Computed values

compound & space group & theory & result & observed \\
\hline
orthorhombic CrH$_2$C$_4$PO$_4$ & #64 & HSE & theoretical least direct gap 3.14 eV; theoretical band gap with spin-orbit coupling 3.14 eV & - \\
orthorhombic Ca$_3$AlSb$_3$ (calcium aluminum antimonide) & #64 & HSE & theoretical least direct gap 0.94 eV; theoretical band gap with spin-orbit coupling 0.73 eV; theoretical least direct gap with spin-orbit coupling 0.73 eV & Ca3AlSb3 (Pnma): band gap 0.65 eV \\
CsAtCl6 & R-3m & HSE & theoretical least direct gap 3.50 eV; theoretical band gap with spin-orbit coupling 1.98 eV; theoretical least direct gap with spin-orbit coupling 1.98 eV & - \\
trigonal CsLaMgBr$_6$ (cesium lanthanum magnesium bromide) & #163 & HSE & theoretical least direct gap 5.54 eV; theoretical band gap with spin-orbit coupling 5.38 eV; theoretical least direct gap with spin-orbit coupling 5.38 eV & - \\
rhombohedral Br$_{6}$Cd$_{2}$KNa & R3 & HSE & theoretical least direct gap 3.07 eV; theoretical band gap with spin-orbit coupling 2.99 eV & - \\
orthorhombic Cl$_3$Cs$_2$O$_3$Re & #62 & r2SCAN+rVV10 & theoretical least direct gap 2.66 eV; theoretical band gap with spin-orbit coupling 2.57 eV & - \\
Bi2Pt2O7 & Fd-3m & GW (G0W0 from r2SCAN) & theoretical least direct gap 2.11 eV; quasiparticle weight at valence top 0.75; quasiparticle weight at conduction bottom 0.76; theoretical band gap with spin-orbit coupling 1.69 eV; theoretical least direct gap with spin-orbit coupling 1.81 eV & - \\
triclinic C$_{16}$H$_{12}$O$_2$S & #2 & HSE & theoretical least direct gap 3.56 eV; theoretical band gap with spin-orbit coupling 3.45 eV & - \\